Relaxed structures from a DFT study of a free-standing (010) film of 6 cation layers cut from polar orthorhombic (Pca21) HfO2; polar axis c, with 3 H2O taken up on each face per 26 Å² cell

They can include metastable forms, forms that only their symmetry keeps from distorting, and reference structures, such as a clean host or a free molecule. Many lattices were held, and may come from another functional. Learned potentials proposed many of the starting structures, and made any amorphous part.

A film (12 H, 12 Hf and 30 O atoms), relaxed in r2SCAN+rVV10:
54
Lattice="5.0381 0 0 0 5.2247 0 0 0 33.2" pbc="T T F"
O 1.344 1.621 7.018
H 2.276 1.869 6.997
H 1.331 0.686 7.303
H 0.18 4.09 8.336
H 2.54 3.629 8.412
H 0.804 1.996 8.563
O 3.454 3.353 8.632
O 0.977 4.581 8.595
H 3.467 0.059 8.843
O 3.133 0.653 9.53
O 0.616 1.948 9.538
Hf 1.235 0.147 10.44
Hf 3.765 2.452 10.399
O 5.017 3.869 11.347
O 2.501 3.957 11.364
O 5.005 1.257 11.801
O 2.484 1.353 11.78
Hf 1.238 2.774 12.734
Hf 3.753 5.052 12.733
O 3.083 3.286 13.708
O 0.563 4.541 13.701
O 3.084 0.676 14.449
O 0.57 1.929 14.456
Hf 1.241 0.167 15.421
Hf 3.761 2.436 15.423
O 5.02 3.841 16.378
O 2.501 3.988 16.377
O 5.02 1.226 16.794
O 2.501 1.373 16.793
Hf 1.242 2.779 17.747
Hf 3.76 5.048 17.75
O 3.089 3.284 18.715
O 0.565 4.538 18.721
O 3.082 0.673 19.47
O 0.563 1.927 19.462
Hf 1.233 0.163 20.437
Hf 3.756 2.44 20.436
O 5.003 3.861 21.389
O 2.485 3.957 21.37
O 2.497 1.346 21.823
O 5.019 1.257 21.806
Hf 3.754 5.068 22.73
Hf 1.245 2.764 22.771
O 3.134 3.266 23.632
O 0.61 4.559 23.643
H 0.946 5.17 24.316
O 0.937 1.856 24.535
O 3.492 0.634 24.575
H 3.319 3.218 24.607
H 2.694 1.125 24.833
H 0.021 1.59 24.764
H 3.83 4.539 25.86
H 4.774 3.364 26.203
O 3.841 3.606 26.156

A film (12 H, 12 Hf and 30 O atoms), relaxed in r2SCAN+rVV10:
54
Lattice="5.0381 0 0 0 5.2247 0 0 0 33.8" pbc="T T F"
H 4.785 0.743 7.011
O 3.853 0.988 7.043
H 3.84 1.922 7.333
H 2.695 3.738 8.362
H 0.021 4.201 8.436
H 3.321 0.606 8.59
O 3.494 3.247 8.62
O 0.936 4.471 8.661
H 0.947 2.553 8.876
O 3.135 0.655 9.565
O 0.611 1.949 9.554
Hf 1.246 0.153 10.426
Hf 3.754 2.457 10.467
O 5.02 3.87 11.392
O 2.498 3.96 11.374
O 2.486 1.347 11.827
O 5.004 1.25 11.807
Hf 1.235 2.777 12.76
Hf 3.757 5.055 12.761
O 3.082 3.289 13.729
O 0.564 4.542 13.736
O 3.089 0.676 14.483
O 0.565 1.928 14.476
Hf 3.762 2.438 15.449
Hf 1.243 0.169 15.45
O 5.021 3.842 16.405
O 2.503 3.99 16.406
O 5.022 1.231 16.82
O 2.503 1.378 16.823
Hf 1.243 2.783 17.777
Hf 3.762 5.052 17.778
O 3.089 3.291 18.749
O 0.569 4.545 18.743
O 3.086 0.679 19.498
O 0.562 1.933 19.493
Hf 1.233 0.167 20.462
Hf 3.757 2.445 20.47
O 5.009 3.872 21.409
O 2.484 3.965 21.404
O 2.488 1.344 21.847
O 5.022 1.261 21.842
Hf 1.251 2.774 22.787
Hf 3.759 5.076 22.77
O 3.21 3.199 23.584
O 0.608 4.553 23.695
H 0.87 5.22 24.354
H 3.375 3.096 24.544
O 3.381 0.509 24.629
O 1.018 1.862 24.574
H 2.597 1.048 24.842
H 0.34 2.149 25.199
H 3.76 4.489 25.772
O 3.958 3.596 26.159
H 3.252 3.426 26.789

A film (12 H, 12 Hf and 30 O atoms), relaxed in r2SCAN+rVV10:
54
Lattice="5.0381 0 0 0 5.2247 0 0 0 33.8" pbc="T T F"
H 0.737 1.797 6.999
O 1.436 1.626 7.636
H 1.232 0.735 8.024
H 2.849 3.063 8.591
H 0.061 4.175 8.952
O 3.519 3.36 9.221
O 0.843 4.716 9.166
H 0.839 2.13 9.254
H 3.368 0.002 9.441
O 3.109 0.667 10.102
O 0.672 2.025 10.212
Hf 1.218 0.147 11.025
Hf 3.748 2.448 11.009
O 4.984 3.879 11.947
O 2.479 3.96 11.953
O 2.466 1.35 12.387
O 4.979 1.258 12.391
Hf 1.214 2.777 13.324
Hf 3.728 5.055 13.332
O 3.059 3.288 14.301
O 0.544 4.543 14.295
O 0.547 1.932 15.046
O 3.065 0.676 15.052
Hf 1.218 0.17 16.015
Hf 3.738 2.439 16.018
O 4.997 3.844 16.972
O 2.477 3.99 16.971
O 4.996 1.23 17.387
O 2.476 1.377 17.389
Hf 1.218 2.782 18.342
Hf 3.736 5.05 18.344
O 3.065 3.287 19.309
O 0.54 4.541 19.315
O 3.057 0.675 20.064
O 0.539 1.93 20.057
Hf 1.209 0.164 21.032
Hf 3.731 2.442 21.031
O 4.976 3.863 21.984
O 2.459 3.958 21.964
O 2.471 1.347 22.417
O 4.993 1.257 22.4
Hf 3.728 5.068 23.324
Hf 1.22 2.764 23.366
O 3.11 3.266 24.226
O 0.585 4.559 24.237
H 0.921 5.164 24.915
O 0.914 1.855 25.13
O 3.469 0.634 25.171
H 3.295 3.217 25.201
H 2.671 1.125 25.429
H 0 1.588 25.36
H 3.804 4.538 26.456
H 4.746 3.363 26.801
O 3.814 3.605 26.751
